r²SCAN+SOC gives hole transport in monoclinic CdCu2GeTe2S2 (space group C2) (remark: The undoped crystal's own electrons and holes change the coefficient by 10 μV/K or more up to 10¹⁸ per cm³ at 600 K and up to 10¹⁹ at 900 K, and the second set's often at heavier doping and lower temperature too. Those values, of which some even have their sign reversed, hang on the gap, and on giving electrons and holes the same relaxation time. r2SCAN usually makes a gap too narrow. HSE06 gives these bands a gap of 0.97 eV) a Seebeck coefficient S at T = 600 K and doping concentration 1e+18 cm⁻³ of 203 μV K⁻¹, a Seebeck coefficient S at T = 600 K and doping concentration 1e+19 cm⁻³ of 393 μV K⁻¹, a Seebeck coefficient S at T = 600 K and doping concentration 1e+20 cm⁻³ of 230 μV K⁻¹ and a Seebeck coefficient S at T = 600 K and doping concentration 1e+21 cm⁻³ of 118 μV K⁻¹.
r²SCAN+rVV10 gives RbCaBr3 (space group Pnma) (at 300 K) a median mean free path Λ of thermal energy carriers of 2.9 nm, a median velocity of the phonons responsible for heat conduction of 1.7 km/s and a median τph (heat carriers) of 1.3 ps.
DFT (r2SCAN) predicts that hexagonal Ru6ScP4 (space group P-6m2) has an average phonon frequency of the Sc atoms of 165 cm^-1, an average phonon frequency of the Ru atoms of 192 cm^-1 and an average phonon frequency of the P atoms of 330 cm^-1.
DFT (r2SCAN) predicts that DyMoB4 (space group Pbam) (remark: without LO-TO splitting) has a highest phonon wavenumber at q = 0 (without LO–TO splitting) of 875 cm^-1.
DFT (r2SCAN) predicts that monoclinic TeSeO4 (space group Cc) has a frequency of the most intense Raman mode of 426 cm^-1, an area percentage of the strongest Raman peak of 29, a Raman scattering efficiency S of the strongest mode of 500 ×10⁻⁹ per cm per sr, a differential Raman cross section per unit volume summed over all lines of 1700 ×10⁻⁹ per cm per sr and a mean optical dielectric constant of 4.34.
DFT (r2SCAN) gives bridgmanite (MgSiO3) (at 300 K) a phonon frequency below which 50% of the heat is carried of 131 cm^-1 and a phonon frequency below which 90% of the heat is carried of 399 cm^-1.
HSE06+SOC gives electrons in Sc2Rh5SiB2 (space group P4/mbm) a Seebeck coefficient S at T = 900 K and doping concentration 1e+18 cm⁻³ of -25 μV K⁻¹, a Seebeck coefficient S at T = 900 K and doping concentration 1e+19 cm⁻³ of -25 μV K⁻¹, a Seebeck coefficient S at T = 900 K and doping concentration 1e+20 cm⁻³ of -25 μV K⁻¹ and a Seebeck coefficient S at T = 900 K and doping concentration 1e+21 cm⁻³ of -19 μV K⁻¹.
r²SCAN and r²SCAN+rVV10 gives AsOF (space group P21) a max. EO coefficient rij of 1.53 pm/V, a largest EO figure of merit n³r of 7.52 pm/V and a largest n³r divided by the dielectric constant along the field of 1.52 pm/V.
DFT (r2SCAN) predicts that MgIn4SnS8 (space group R3m) has a largest phonon frequency in the Brillouin zone of 348 cm^-1, a mean phonon frequency of 180 cm^-1, a Debye temperature θD from the average phonon frequency of 345 K, a largest gap in the vibrational density of states (VDOS) of 19 cm^-1, an E_ZPE of 33.4 meV per atom and an isochoric specific heat capacity (298 K) of 0.377 kJ/(kg K).
HSE06+SOC predicts that hole transport in triclinic Ta3S5 (space group P1) has a maximum S²σ/τ at 300 K of 3.4 ×10¹⁰ W/(m K² s), a maximum S²σ/τ at 600 K of 10 ×10¹⁰ W/(m K² s) and a maximum S²σ/τ at 900 K of 18 ×10¹⁰ W/(m K² s).
DFT (r2SCAN) gives tetragonal MgGeN2 (space group I-42d) an average on-site IFC (Mg) of 184 N/m, an average on-site IFC (Ge) of 441 N/m and an average on-site IFC (N) of 303 N/m.
r²SCAN+rVV10 predicts that cubic BiGa4As3 (space group P-43m) has a vibrational free energy at 50 K of 30 meV per atom, a vibrational free energy at 100 K of 25 meV per atom, a vibrational free energy at 200 K of 4 meV per atom, a vibrational free energy at 298 K of -28 meV per atom, a vibrational free energy at 600 K of -168 meV per atom and a vibrational free energy at 1000 K of -413 meV per atom.
DFT (r2SCAN) gives rhombohedral ZrLa2SrO6 (space group R3) a ν of the strongest IR band of 312 cm^-1, an IIR of the strongest band of 4057 km/mol, a combined IR intensity of all vibrational modes of 9819 km/mol and a maximum polar LO phonon wavenumber of 625 cm^-1.
DFT (r2SCAN) predicts that Zr2Pr2O7 pyrochlore has a dNN(Zr–O) of 2.10 Å and a dNN(Pr–O) of 2.33 Å.
r²SCAN+rVV10 and r²SCAN gives triclinic In3CuSe5 (space group P1) (remark: signs depend on the cell's orientation) a piezoelectric matrix element e21 (stress-charge form) of 0.04 C/m2, a piezoelectric matrix element e22 (stress-charge form) of 0.04 C/m2, a piezoelectric matrix element e23 (stress-charge form) of 0.10 C/m2, a piezoelectric matrix element e24 (stress-charge form) of 0.00 C/m2, a piezoelectric matrix element e25 (stress-charge form) of 0.11 C/m2 and a piezoelectric matrix element e26 (stress-charge form) of 0.16 C/m2.
r²SCAN+rVV10 and r²SCAN predicts that orthorhombic AlGaInSb3 (space group Imm2) has a C44 of 36.6 GPa, a C55 of 36.7 GPa and a C66 of 19.9 GPa.
DFT (r2SCAN) predicts that rhombohedral Ga4CdAs4S (space group R3m) (at 300 K) has a phonon frequency below which 50% of the heat is carried for a grain size of 100 nm of 81 cm^-1 and a phonon frequency below which 90% of the heat is carried for a grain size of 100 nm of 151 cm^-1.
r²SCAN+rVV10 gives monoclinic AgYSrSe3 (space group P21/m) (at 300 K) a κ_lat of 1.4 W/m-K, a lattice thermal conductivity κl in the absence of isotopic disorder of 1.5 W/m-K, a lattice thermal conductivity at a grain size of 100 nm of 1.1 W/m-K, a phonon thermal diffusivity Dph of 0.94 mm²/s, a constant-volume heat capacity of 1.54 MJ/(m³ K) and a heat-capacity-weighted anharmonic phonon linewidth as a percentage of frequency of 3.0.
HSE06+SOC predicts that electrons in MoTe4Br (space group P-1) has a maximum S²σ/τ at 300 K of 15 ×10¹⁰ W/(m K² s), a maximum S²σ/τ at 600 K of 34 ×10¹⁰ W/(m K² s) and a maximum S²σ/τ at 900 K of 43 ×10¹⁰ W/(m K² s).
DFT (r2SCAN) gives cubic TlPr (space group Pm-3m) an EPC constant λ of 0.28, a percentage of the electron-phonon coupling constant λ from the three lowest branches of 68 %, a SC transition temperature with 4f magnetism ignored of 0.00 K, a superconducting transition temperature from an anisotropic calculation without 4f moments of 0.00 K, an electronic heat capacity coefficient renormalised by electron-phonon coupling of 4.0 mJ/(K² mol of formula units) and a total DOS at the Fermi level (both spins) of 0.67 per eV per atom.
r²SCAN+U predicts that monoclinic BaMn3P4O14 (space group P21/c) (at 300 K) has a cubic anharmonic force as a percentage of the harmonic force at classical thermal displacements of 14, a 4ph percentage of the scattering rate of heat-carrying modes of 6 and a coherences' conductivity κC as a percentage of total lattice thermal conductivity of 19.
r²SCAN+SOC predicts that conduction electrons in triclinic TeSe3O (space group P1) (remark: The undoped crystal's own electrons and holes change the coefficient by 10 μV/K or more up to 10¹⁸ per cm³ at 900 K, and the second set's often at heavier doping and lower temperature too. Those values hang on the gap, and on giving electrons and holes the same relaxation time. r2SCAN usually makes a gap too narrow. HSE06 gives these bands a gap of 1.70 eV) has a Seebeck coefficient S at T = 300 K and doping concentration 1e+18 cm⁻³ of -590 μV K⁻¹, a Seebeck coefficient S at T = 300 K and doping concentration 1e+19 cm⁻³ of -394 μV K⁻¹, a Seebeck coefficient S at T = 300 K and doping concentration 1e+20 cm⁻³ of -211 μV K⁻¹ and a Seebeck coefficient S at T = 300 K and doping concentration 1e+21 cm⁻³ of -73 μV K⁻¹.
DFT (r2SCAN) predicts that monoclinic ZnCu2SiTeSe3 (space group Cm) (remark: signs depend on the cell's orientation) has a piezoelectric matrix element e11 (stress-charge form) of -0.02 C/m2, a piezoelectric matrix element e12 (stress-charge form) of -0.01 C/m2, a piezoelectric matrix element e13 (stress-charge form) of -0.04 C/m2, a piezoelectric matrix element e15 (stress-charge form) of -0.01 C/m2, a piezoelectric matrix element e24 (stress-charge form) of 0.03 C/m2 and a piezoelectric matrix element e26 (stress-charge form) of -0.01 C/m2.
HSE06+SOC predicts that holes in LiGaSi2O6 (space group C2/c) has a Seebeck coefficient S at T = 300 K and doping concentration 1e+18 cm⁻³ of 726 μV K⁻¹, a Seebeck coefficient S at T = 300 K and doping concentration 1e+19 cm⁻³ of 528 μV K⁻¹, a Seebeck coefficient S at T = 300 K and doping concentration 1e+20 cm⁻³ of 331 μV K⁻¹ and a Seebeck coefficient S at T = 300 K and doping concentration 1e+21 cm⁻³ of 140 μV K⁻¹.
DFT (r2SCAN) predicts that rhombohedral Zr7Ca2O16 (space group R-3) has a vibrational free energy at 50 K of 66 meV per atom, a vibrational free energy at 100 K of 65 meV per atom, a vibrational free energy at 200 K of 57 meV per atom, a vibrational free energy at 298 K of 42 meV per atom, a vibrational free energy at 600 K of -42 meV per atom and a vibrational free energy at 1000 K of -207 meV per atom.
DFT (r2SCAN) gives hexagonal Y6Ca2BaO12 (space group P-6) (at 300 K) a cubic anharmonic force as a percentage of the harmonic force at classical thermal displacements of 15, a 4ph percentage of the scattering rate of heat-carrying modes of 6 and a coherences' conductivity κC as a percentage of total lattice thermal conductivity of 17.
HSE06+SOC predicts that hole transport in orthorhombic AlSrB3O7 (space group Cmme) has a Seebeck coefficient S at T = 600 K and doping concentration 1e+18 cm⁻³ of 765 μV K⁻¹, a Seebeck coefficient S at T = 600 K and doping concentration 1e+19 cm⁻³ of 566 μV K⁻¹, a Seebeck coefficient S at T = 600 K and doping concentration 1e+20 cm⁻³ of 370 μV K⁻¹ and a Seebeck coefficient S at T = 600 K and doping concentration 1e+21 cm⁻³ of 186 μV K⁻¹.
r²SCAN+U gives monoclinic MnBa3Sb2O9 (space group C2/c) a magnetic moment of 0.0 μB/atom.
r²SCAN+SOC predicts that electrons in La5Pb3P (space group P63/mcm) (remark: The undoped crystal's own electrons and holes change the coefficient by 10 μV/K or more up to 10²⁰ per cm³ at 300 K, up to 10²¹ at 600 K and up to 10²¹ at 900 K, and the second set's often at heavier doping and lower temperature too. Those values hang on the gap, and on giving electrons and holes the same relaxation time. r2SCAN can close a real gap. HSE06 gives these bands no gap) has a Seebeck coefficient S at T = 900 K and doping concentration 1e+18 cm⁻³ of -37 μV K⁻¹, a Seebeck coefficient S at T = 900 K and doping concentration 1e+19 cm⁻³ of -38 μV K⁻¹, a Seebeck coefficient S at T = 900 K and doping concentration 1e+20 cm⁻³ of -45 μV K⁻¹ and a Seebeck coefficient S at T = 900 K and doping concentration 1e+21 cm⁻³ of -81 μV K⁻¹.
r²SCAN+rVV10 and r²SCAN gives hexagonal ZrSe2 (space group P63mc) a C11 of 116 GPa, a C12 of 25.1 GPa, a C13 of 9.3 GPa, a C33 of 35.2 GPa and a C44 of 7.0 GPa.
r²SCAN+rVV10 gives tetragonal ordered Mg0.25Hg0.5Cd0.25Te (space group I-42m) (at 300 K) a phonon frequency below which 50% of the heat is carried of 19 cm^-1 and a phonon frequency below which 90% of the heat is carried of 64 cm^-1.
r²SCAN+rVV10 predicts that La2OTe2 (space group Ibam) has an isochoric specific heat capacity (298 K) of 0.215 kJ/(kg K).